Computed values

According to r2SCAN+rVV10, a free-standing HfO2 slab (parent phase: monoclinic P21/c, orientation: (-101), cation layers: 8) (with 1 × (O added as a peroxide) on each face per 35 Å² cell) (remark: not checked against measurements) has a mean bond length in cation layer 1 (counted from the surface, mean of both faces) of 2.077 Å, a mean bond length in cation layer 2 (counted from the surface, mean of both faces) of 2.125 Å, a mean bond length in cation layer 3 (counted from the surface, mean of both faces) of 2.127 Å and a mean bond length in cation layer 4 (counted from the surface, mean of both faces) of 2.125 Å.
According to r2SCAN+rVV10, an unsupported 8-cation-layer Hf0.5Zr0.5O2 (100) slab cleaved from the tetragonal P42/nmc phase (indexed on a 3.6 × 3.6 × 5.2 Å cell, Hf and Zr in alternate planes, at -3% biaxial strain, bare) (remark: not checked against measurements; the film left that phase as it relaxed, and what it became depends on the search) has a mean bond length in cation layer 1 (counted from the face with the higher vacuum level) of 2.109 Å, a mean bond length in cation layer 2 (counted from the face with the higher vacuum level) of 2.118 Å, a mean bond length in cation layer 3 (counted from the face with the higher vacuum level) of 2.139 Å, a mean bond length in cation layer 4 (counted from the face with the higher vacuum level) of 2.128 Å, a mean bond length in cation layer 5 (counted from the face with the higher vacuum level) of 2.127 Å and a mean bond length in cation layer 6 (counted from the face with the higher vacuum level) of 2.141 Å.
At the r2SCAN+rVV10 level, a free-standing (101) film of 3 cation layers cut from tetragonal (P42/nmc) ZrO2 (indexed on a 3.6 × 3.6 × 5.2 Å cell, in-plane lattice relaxed, with areas as cut, bare) (remark: not checked against measurements; the film left that phase as it relaxed, and what it became depends on the search) shows a mean bond length in cation layer 1 (counted from the surface, mean of both faces) of 2.170 Å and a mean bond length in cation layer 2 (counted from the surface, mean of both faces) of 2.169 Å.